| Compound | Symmetry | System | Method | Median heat-carrier MFP [nm] | Median heat-carrier speed [km/s] | Median relaxation time τ of the heat carriers [ps] |
|---|---|---|---|---|---|---|
| BaMg(SO<sub>4</sub>)<sub>2</sub> | R-3, #148 | evaluated at temperature T = 300 K | r2SCAN meta-GGA | 13 | 2.5 | 4.7 |
| epsilon-Cu<sub>15</sub>Si<sub>4</sub> | - | evaluated at temperature T = 300 K | r2SCAN meta-GGA | 11 | 2.2 | 4.6 |
| BaSr<sub>2</sub>S<sub>3</sub> | Immm, #71 | evaluated at temperature T = 600 K | r2SCAN+rVV10 | 22 | 2.4 | 7.9 |
| In<sub>2</sub>O(PO<sub>4</sub>) | P-1, #2 | evaluated at temperature T = 300 K | r2SCAN meta-GGA | 35 | 2.7 | 12 |
| Rb2HgSnTe4 | I-42m | at 300 K | r2SCAN+rVV10 | 15 | 1.2 | 11 |
| Cs<sub>3</sub>In<sub>2</sub>Cl<sub>9</sub> | R-3c, #167 | evaluated at temperature T = 300 K | r2SCAN+rVV10 | 11 | 1.5 | 6.4 |
| CrMoSe<sub>2</sub>S<sub>2</sub> | P-6m2, #187 | evaluated at temperature T = 300 K | r2SCAN+rVV10 | 120 | 3.2 | 31 |
| BaPdWO<sub>6</sub> | P312, #149 | evaluated at temperature T = 600 K | r2SCAN meta-GGA | 7.6 | 2.3 | 3.5 |